Q: What does r²SCAN give for a Ge dangling bond (backed by three Ge) near the interface of HfO2 on Ge(001) (0.7 Å into the Ge from interface 2, the lower (001) face of Ge against HfO2, total charge 0, reaction: Ge-H + H′2 → Ge-H′ + HH′) (remark: one path at one site in one model; an end point may not be fully relaxed; more than one step, with one saddle converged; the path dips below its start; only H's modes are counted; not checked against measurements)?
A: The ZPE correction to Ea,fwd with ordinary hydrogen (protium) is 0.002 eV, the zero-point energy of the transition state minus that of the reactant state, with deuterium is 0.001 eV, the ZPE(transition state) − ZPE(final state) for hydrogen is -0.005 eV, the change in reverse barrier height due to zero-point energy, D case is -0.003 eV, the ΔE_ZPE (reaction, H) is 0.006 eV and the difference in zero-point energy between products and reactants, with deuterium is 0.004 eV.

Task: estimate the r²SCAN result for an O3≡Si• dangling bond near the SiO2/Si0.5Ge0.5(001) interface, with the Si0.5Ge0.5 pseudomorphically strained to Si (3.6 Å into the amorphous SiO2 from interface 2, total charge 0, reaction: Si-H + NH3 → Si-NH2 + H2) (remark: one path at one site in one model; the reactants have a lower arrangement; the products have a lower arrangement; only H's modes are counted; not checked against measurements).
Answer: ZPE correction to Ea,fwd with ordinary hydrogen (protium) -0.178 eV, zero-point energy of the transition state minus that of the reactant state, with deuterium -0.126 eV, ZPE(transition state) − ZPE(final state) for hydrogen 0.008 eV, change in reverse barrier height due to zero-point energy, D case 0.005 eV, ΔE_ZPE (reaction, H) -0.186 eV and difference in zero-point energy between products and reactants, with deuterium -0.131 eV

Task: estimate the rev-vdW-DF2 result for CCHCHCHCCHCHC(a) → CHCHCHC(a) + CCHCHC(a) on oxygen-precovered rhodium (111) at 6.0 O nm⁻² (in-plane cell area 1.01 nm²) (remark: the layer rearranges into a higher form than its reference, and a lower one may exist).
Answer: zero-point energy correction to the forward activation energy -0.08 eV

Q: What does r²SCAN give for a near-interface Ga dangling bond backed by three N, SiO2 on the polar faces of Al0.25Ga0.75N (0.6 Å into the Al0.25Ga0.75N from interface 1, the metal face, (0001), of Al0.25Ga0.75N against SiO2, total charge 0, reaction: among the atoms of Ga-H + H2O, a step that breaks Ga-H and O-H and forms Ga-O and H-H) (remark: one path at one site in one model; a more direct path may be much lower; only H's modes are counted, with one too many at the saddle; not checked against measurements)?
A: The ZPE correction to Ea,fwd with ordinary hydrogen (protium) is -0.063 eV, the zero-point energy of the transition state minus that of the reactant state, with deuterium is -0.044 eV, the ZPE(transition state) − ZPE(final state) for hydrogen is 0.008 eV, the change in reverse barrier height due to zero-point energy, D case is 0.006 eV, the ΔE_ZPE (reaction, H) is -0.071 eV and the difference in zero-point energy between products and reactants, with deuterium is -0.050 eV.

Q: What does r²SCAN give for a silicon dangling bond back-bonded to three silicon atoms near the interface of Al2O3 with Si(001) (0.9 Å into the Si from interface 1, the upper (001) face of Si against Al2O3, total charge 0, reaction: Si-H → bare Si + H on a nearby anion) (remark: one path at one site in one model; only H's modes are counted; the same calculation in HSE06 missed its lab check)?
A: The ZPE correction to Ea,fwd with ordinary hydrogen (protium) is -0.082 eV, the zero-point energy of the transition state minus that of the reactant state, with deuterium is -0.058 eV, the ZPE(transition state) − ZPE(final state) for hydrogen is -0.170 eV, the change in reverse barrier height due to zero-point energy, D case is -0.120 eV, the ΔE_ZPE (reaction, H) is 0.088 eV and the difference in zero-point energy between products and reactants, with deuterium is 0.062 eV.

Q: What does rev-vdW-DF2 give for the reaction MoO2(acac)2* + O* → MoO2(CH3C(O)CHC(CH2)O)(acac)* + OH* on Mo(111) (acac: acetylacetonate)?
A: The zero-point energy correction to the forward activation energy is -0.15 eV.

Q: What does r²SCAN give for a near-interface As dangling-bond trap with Al, Ga and In back bonds (one of each) for Al2O3 on As-terminated In0.5Ga0.5As(001) (1.1 Å into the In0.5Ga0.5As from interface 1, the upper As-terminated (001) face of In0.5Ga0.5As against Al2O3, total charge 0, reaction: As-H + H2O → As-OH + H2) (remark: one path at one site in one model; an end point may not be fully relaxed; may include a change elsewhere in the stack; more than one step, with one saddle converged; the path dips below its end; only H's modes are counted, with one too many at the saddle; not checked against measurements)?
A: The ZPE correction to Ea,fwd with ordinary hydrogen (protium) is -0.022 eV, the zero-point energy of the transition state minus that of the reactant state, with deuterium is -0.016 eV, the ZPE(transition state) − ZPE(final state) for hydrogen is 0.068 eV, the change in reverse barrier height due to zero-point energy, D case is 0.048 eV, the ΔE_ZPE (reaction, H) is -0.090 eV and the difference in zero-point energy between products and reactants, with deuterium is -0.064 eV.

Q: What does r²SCAN give for a regular Si-O bond near the interface of SiO2-covered polar 4H-SiC faces (model 3) (0.2 Å into the amorphous SiO2 from interface 1, the Si face, (0001), of 4H-SiC against SiO2, total charge 0, reaction: Si-O + H2 → Si-H + H-O) (remark: one path at one site in one model; only H's modes are counted; not checked against measurements)?
A: The ZPE correction to Ea,fwd with ordinary hydrogen (protium) is 0.036 eV, the zero-point energy of the transition state minus that of the reactant state, with deuterium is 0.026 eV, the ZPE(transition state) − ZPE(final state) for hydrogen is -0.144 eV, the change in reverse barrier height due to zero-point energy, D case is -0.102 eV, the ΔE_ZPE (reaction, H) is 0.180 eV and the difference in zero-point energy between products and reactants, with deuterium is 0.127 eV.

Task: estimate the r²SCAN result for a dangling bond on an As atom bonded to three Ga, near the HfO2–GaAs(110) interface (1.2 Å into the GaAs from interface 2, the lower (110) face of GaAs against HfO2, total charge 0, reaction: As-H → bare As + H in a nearby bond) (remark: one path at one site in one model; the bonds that change differ from those named; only H's modes are counted; not checked against measurements).
Answer: ZPE correction to Ea,fwd with ordinary hydrogen (protium) -0.107 eV, zero-point energy of the transition state minus that of the reactant state, with deuterium -0.075 eV, ZPE(transition state) − ZPE(final state) for hydrogen -0.104 eV, change in reverse barrier height due to zero-point energy, D case -0.074 eV, ΔE_ZPE (reaction, H) -0.003 eV and difference in zero-point energy between products and reactants, with deuterium -0.002 eV

Q: What does r²SCAN give for a silicon dangling bond back-bonded to three silicon atoms near the interface of HfSiO4 with Si(001) (0.5 Å into the Si from interface 2, the lower (001) face of Si against HfSiO4, total charge -1, reaction: Si-H → H in one of that atom's back bonds) (remark: one path at one site in one model; a carrier stays in the bands, so the reacting atoms have another charge; only H's modes are counted; the same calculation in HSE06 missed its lab check)?
A: The ZPE correction to Ea,fwd with ordinary hydrogen (protium) is -0.050 eV, the zero-point energy of the transition state minus that of the reactant state, with deuterium is -0.035 eV, the ZPE(transition state) − ZPE(final state) for hydrogen is -0.021 eV, the change in reverse barrier height due to zero-point energy, D case is -0.015 eV, the ΔE_ZPE (reaction, H) is -0.029 eV and the difference in zero-point energy between products and reactants, with deuterium is -0.021 eV.

Task: estimate the r²SCAN result for a three-coordinated Si dangling-bond site (all three neighbours O) near the interface of SiO2 on a Si(001) substrate, interface model 3 (3.6 Å into the amorphous SiO2 from interface 2, total charge 0, reaction: Si• + H2O → Si-OH + H) (remark: one path at one site in one model; the bonds that change differ from those named; the products have a lower arrangement; only H's modes are counted; not checked against measurements).
Answer: ZPE correction to Ea,fwd with ordinary hydrogen (protium) -0.276 eV, zero-point energy of the transition state minus that of the reactant state, with deuterium -0.195 eV, ZPE(transition state) − ZPE(final state) for hydrogen 0.009 eV, change in reverse barrier height due to zero-point energy, D case 0.006 eV, ΔE_ZPE (reaction, H) -0.285 eV and difference in zero-point energy between products and reactants, with deuterium -0.201 eV

Q: What does r²SCAN give for a Ga dangling bond (backed by two Sb and one O) near the interface of Al2O3 on Ga-terminated GaSb(001) (0.2 Å into the GaSb from interface 1, the upper cation-terminated (001) face of GaSb against Al2O3, total charge 0, reaction: Ga• + H2O → Ga-OH + H) (remark: one path at one site in one model; more than one step, with one saddle converged; the released atom ends up bonded, not free; the reactants have a lower arrangement; the products have a lower arrangement; only H's modes are counted, with one too many at the saddle; not checked against measurements)?
A: The ZPE correction to Ea,fwd with ordinary hydrogen (protium) is -0.159 eV, the zero-point energy of the transition state minus that of the reactant state, with deuterium is -0.113 eV, the ZPE(transition state) − ZPE(final state) for hydrogen is -0.029 eV, the change in reverse barrier height due to zero-point energy, D case is -0.021 eV, the ΔE_ZPE (reaction, H) is -0.130 eV and the difference in zero-point energy between products and reactants, with deuterium is -0.092 eV.

Task: estimate the r²SCAN result for an intact Al–O bond near the interface between Al2O3 and 4H-SiC(0001) (1.3 Å into the amorphous Al2O3 from interface 1, the Si face, (0001), of 4H-SiC against Al2O3, total charge 0, reaction: Al-O + H2O → Al-OH + H-O) (remark: one path at one site in one model; an end point may not be fully relaxed; r2SCAN's zero-point terms may not suit the hybrids; only H's modes are counted, with one too many at the saddle; not checked against measurements).
Answer: ZPE correction to Ea,fwd with ordinary hydrogen (protium) -0.018 eV, zero-point energy of the transition state minus that of the reactant state, with deuterium -0.013 eV, ZPE(transition state) − ZPE(final state) for hydrogen -0.017 eV, change in reverse barrier height due to zero-point energy, D case -0.012 eV, ΔE_ZPE (reaction, H) -0.001 eV and difference in zero-point energy between products and reactants, with deuterium -0.001 eV

Q: What does r²SCAN give for an O vacancy near the interface of monoclinic HfO2(001) on amorphous SiO2 (1.7 Å into the monoclinic HfO2 from interface 2, total charge +1, reaction: H in the O vacancy → the vacancy + H on a nearby anion) (remark: one path at one site in one model; only H's modes are counted; not checked against measurements)?
A: The ZPE correction to Ea,fwd with ordinary hydrogen (protium) is -0.049 eV, the zero-point energy of the transition state minus that of the reactant state, with deuterium is -0.035 eV, the ZPE(transition state) − ZPE(final state) for hydrogen is -0.153 eV, the change in reverse barrier height due to zero-point energy, D case is -0.108 eV, the ΔE_ZPE (reaction, H) is 0.103 eV and the difference in zero-point energy between products and reactants, with deuterium is 0.073 eV.

Q: What does r²SCAN give for oxygen vacancy near the interface of silicon (001) with HfO2 (1.0 Å into the amorphous HfO2 from interface 2, the lower (001) face of Si against HfO2, total charge 0, reaction: the O vacancy + H2 → 2 H on its cations) (remark: one path at one site in one model; the H2 is bound to the site; may include a change elsewhere in the stack; only H's modes are counted; not checked against measurements)?
A: The ZPE correction to Ea,fwd with ordinary hydrogen (protium) is -0.095 eV, the zero-point energy of the transition state minus that of the reactant state, with deuterium is -0.067 eV, the ZPE(transition state) − ZPE(final state) for hydrogen is -0.069 eV, the change in reverse barrier height due to zero-point energy, D case is -0.049 eV, the ΔE_ZPE (reaction, H) is -0.027 eV and the difference in zero-point energy between products and reactants, with deuterium is -0.019 eV.